DFT results

MnNiSe$_{2}$ in P$\bar{3}$m1, neutral selenium on the nickel site, 36-site supercell
functional: r²SCAN+rVV10
density of states within about 0.4 eV of the Fermi level: 0.599 states/eV per atom
spin polarisation near the Fermi level: -30.80 %
net spin moment of the cell: 56.43 μB
largest spin moment on one atom: 4.527 μB

Zr$_{2}$RhPt$_{3}$Si$_{4}$ in P$\bar{4}$m2, neutral missing rhodium atom, 40-site supercell
functional: vdW-DF
density of states within about 0.4 eV of the Fermi level: 0.306 states/eV per atom

HfTi$_{2}$N in Cmmm
functional: HSEsol
density of states within about 0.4 eV of the Fermi level: 0.324 states/eV per atom

Ba$_{2}$ScPd$_{4}$Sn$_{3}$ in P$\bar{4}$m2
functional: DFT-PBEsol
density of states within about 0.4 eV of the Fermi level: 0.644 states/eV per atom

Sn5HgSe6 in C2/m
functional: HSE12s
density of states within about 0.4 eV of the Fermi level: 0.169 states/eV per atom

Ti3Nb2Ru6Al in Pmm2, neutral Al-on-Nb antisite (site 2 of 2), 24-atom cell
functional: vdW-DF2
density of states within about 0.4 eV of the Fermi level: 0.328 states/eV per atom

Y2IrGa in P4/mmm, neutral N interstitial, 32-atom cell
functional: DFT-PBEsol
density of states within about 0.4 eV of the Fermi level: 0.486 states/eV per atom

Ta2CrFe in Fm-3m
functional: DFT-r2SCAN
density of states within about 0.4 eV of the Fermi level: 0.431 states/eV per atom

MoReS$_{3}$Te in Pm, phosphorus on the sulfur site (site 1 of 3), with 8.33% phosphorus
functional: SCAN+rVV10
remark: doubtful: the cells may differ in a second way, such as a distortion that only some of them made, so their differences needn't come from the stated change
density of states within about 0.4 eV of the Fermi level: 0.318 states/eV per atom

BaMgAgGe$_{2}$ in I$\bar{4}$m2
functional: vdW-DF-cx
density of states within about 0.4 eV of the Fermi level: 0.280 states/eV per atom

A15 V$_{3}$Co, arsenic on the cobalt site, site fraction 1/8
functional: DFT-r2SCAN
remark: doubtful: the average over energy may be far from the value at the Fermi level itself, and can even change the other way
density of states within about 0.4 eV of the Fermi level: 0.946 states/eV per atom

Cu$_{2}$CoPbSe$_{4}$ in Fmm2
functional: optB88-vdW
density of states within about 0.4 eV of the Fermi level: 0.599 states/eV per atom
spin polarisation near the Fermi level: -3.67 %
largest spin moment on one atom: 1.497 μB

Mg$_{2}$Ni$_{3}$In$_{3}$ in P6$_{3}$/mcm, silicon on the indium site, site fraction 1/12
functional: mBEEF
density of states within about 0.4 eV of the Fermi level: 0.366 states/eV per atom

La5Ag2Zn in I4/mcm
functional: HSE03
density of states within about 0.4 eV of the Fermi level: 0.987 states/eV per atom

TaNbV$_{2}$Ni$_{12}$ in Fmm2
functional: SCAN+rVV10
density of states within about 0.4 eV of the Fermi level: 0.727 states/eV per atom

HfTaFe$_{4}$ in P$\bar{3}$m1
functional: DFT-r2SCAN
density of states within about 0.4 eV of the Fermi level: 0.689 states/eV per atom
spin polarisation near the Fermi level: 17.63 %
largest spin moment on one atom: 2.578 μB

Co2Pd3Ni3 in Cm, Pt substituting for Pd (next to 2 Co, 5 Ni and 5 Pd), 1 in 9
functional: DFT-r2SCAN
density of states within about 0.4 eV of the Fermi level: 0.986 states/eV per atom
spin polarisation near the Fermi level: -70.85 %
net spin moment of the cell: 21.86 μB
largest spin moment on one atom: 2.161 μB

MnCr$_{2}$WO$_{8}$ in Cmmm, neutral missing chromium atom, 24-site supercell
functional: AM05
remark: not the ground state
density of states within about 0.4 eV of the Fermi level: 0.443 states/eV per atom
spin polarisation near the Fermi level: 29.31 %
net spin moment of the cell: 11.05 μB
largest spin moment on one atom: 2.773 μB

dimanganese boride (Mn$_{2}$B) in I4/mcm
functional: DFT-r2SCAN
density of states within about 0.4 eV of the Fermi level: 0.930 states/eV per atom

TiTaGe in I4/mmm, niobium on the tantalum site, site fraction 1/10
functional: DFT-PBEsol
density of states within about 0.4 eV of the Fermi level: 0.612 states/eV per atom

T′-lanthanum cuprate, scandium on the lanthanum site, site fraction 1/10
functional: DFT-r2SCAN
density of states within about 0.4 eV of the Fermi level: 0.127 states/eV per atom

TiMo2TaS8 in P-6m2, Se substituting for S (site 1 of 4), 12.5% Se
functional: MS1
density of states within about 0.4 eV of the Fermi level: 0.294 states/eV per atom

MoAl$_{4}$ in Cm
functional: OFR2
density of states within about 0.4 eV of the Fermi level: 0.361 states/eV per atom

AuCu$_{4}$Sn$_{3}$ in Pmm2, zinc on the gold site, site fraction 1/4
functional: DFT-r2SCAN
density of states within about 0.4 eV of the Fermi level: 0.368 states/eV per atom

Nb$_{2}$RhCo in P4/mmm
functional: DFT (LDA)
density of states within about 0.4 eV of the Fermi level: 1.025 states/eV per atom

Ba$_{2}$Mg$_{3}$Si$_{4}$ in P$\bar{1}$, zirconium on the barium site (14-fold site), site fraction 1/8
functional: DFT-HSE06
density of states within about 0.4 eV of the Fermi level: 0.276 states/eV per atom

GaAl$_{3}$N$_{2}$Sb$_{2}$ in Cmm2, selenium on the antimony site, site fraction 1/8
functional: r²SCAN+SOC
density of states within about 0.4 eV of the Fermi level: 0.203 states/eV per atom

La$_{4}$Ge$_{2}$As in I$\bar{4}$2d, aluminum on the germanium site, site fraction 1/8
functional: DFT (LDA)
density of states within about 0.4 eV of the Fermi level: 0.717 states/eV per atom

TaRhP in P31m, neutral missing phosphorus atom (3-fold site), 27-site supercell
functional: TM
density of states within about 0.4 eV of the Fermi level: 0.669 states/eV per atom

YRuCo$_{2}$Ga$_{4}$ in R$\bar{3}$m, zinc on the gallium site (13-fold site), site fraction 1/16
functional: DFT-PBEsol
density of states within about 0.4 eV of the Fermi level: 0.640 states/eV per atom

TiFe$_{4}$Au in F$\bar{4}$3m, manganese on the titanium site, site fraction 1/4
functional: DFT-r2SCAN
remark: doubtful
density of states within about 0.4 eV of the Fermi level: 0.653 states/eV per atom
spin polarisation near the Fermi level: -55.81 %
net spin moment of the cell: 41.2 μB
largest spin moment on one atom: 3.898 μB

Cr$_{4}$VTe$_{8}$ in P$\bar{3}$m1, tin on the chromium site (8-fold site), site fraction 1/8
functional: N12
density of states within about 0.4 eV of the Fermi level: 0.628 states/eV per atom
spin polarisation near the Fermi level: 49.72 %
net spin moment of the cell: 22.01 μB
largest spin moment on one atom: 2.738 μB